DFT results

crystal	space group	method	result
barium gold indium nitride Ba8Au2InN	Cmmm, orthorhombic	DFT-r2SCAN	principal component of the electric field gradient at the indium site -13.4 ×10²¹ V/m²; indium electric field gradient (EFG) asymmetry parameter 0.17; magnitude of C_Q(In) 249 MHz; In NQR frequency ν_NQR (highest line) 41.4 MHz; principal component of the electric field gradient at the nitrogen site 0.46 ×10²¹ V/m²; nitrogen electric field gradient (EFG) asymmetry parameter 0.78
intermetallic RbBi	P21/c, monoclinic	r²SCAN+rVV10	elastic modulus c46 -1.2 GPa
rubidium potassium magnesium hydride Rb2KMg3H9	R-3m, rhombohedral	r²SCAN + SOC	valence-band spin splitting Δ_v 0.00 meV; spin-splitting parameter α of the valence band 0.00 eV Å; spin splitting Δ_CB 0.00 meV; linear spin-splitting coefficient of the conduction band 0.00 eV Å
AsBr6CsRb2	P21/c, monoclinic	r²SCAN+rVV10	Cs 5p PDOS per atom integrated over occupied states 6.0; DOS-weighted average of E − E_VBM over occupied Cs 5p states -7.11 eV; Rb 4p PDOS per atom integrated over occupied states 6.0; DOS-weighted average of E − E_VBM over occupied Rb 4p states -9.46 eV; As 4s PDOS per atom integrated over occupied states 2.0; DOS-weighted average of E − E_VBM over occupied As 4s states -9.18 eV
intermetallic Hf4V2In5	P2/m, monoclinic	DFT-r2SCAN	formation energy -0.17 eV per atom
cesium gallium chromium fluoride CsGaCrF6	Imma, orthorhombic	r²SCAN+U	VBM offset between the two spin channels 5.21 eV; width of the fully spin-polarized energy window above the CBM 0.59 eV
intermetallic Sc2Co2Sn	C2/c, monoclinic	DFT-r2SCAN	plasma frequency 2.22 eV; v_F,rms 2.71 ×10⁵ m/s; ρλ 29.1 ×10⁻¹⁶ Ω m²; lowest free-carrier plasma energy 1.66 eV; maximum Drude plasma frequency 2.64 eV; resistivity scaling figure of merit ρλ for the best axis 21.4 ×10⁻¹⁶ Ω m²
Rb2Se2SiTe	C2/m, monoclinic	r²SCAN+rVV10 shifted to the HSE06 gap	calculated absorption onset relative to the band gap 0.64 eV; direct absorption onset at α = 10 μm⁻¹ 3.79 eV; 589 nm absorption coefficient due to k-conserving transitions 0.00 per μm; η_max of an ideal 0.5 μm thick solar cell (direct transitions only) 3.9 %
barium magnesium silicide Ba2Mg12Si7	P-3, trigonal	DFT-r2SCAN	pressure coefficient of the band gap dE_g/dP -7.1 meV/GPa; calculated ∂E_g/∂(ln V) 0.38 eV; calculated rate of change of the minimum vertical gap with the natural logarithm of volume 0.80 eV; hydrostatic bulk modulus 52.8 GPa
francium iron phosphide FrFeP	C2/m, monoclinic	r²SCAN+rVV10	total magnetic moment per atom 0.00 μ_B/atom
barium hafnium tantalum oxide Ba2HfTaO6	Fm-3m, cubic	DFT-r2SCAN	bulk modulus B_0 183 GPa
C30H24CuN6O10S2	P-1, triclinic	r²SCAN+rVV10	hole effective mass at 5° from the b axis 9.6 mₑ; m* of holes at 14° from the c-axis 41 mₑ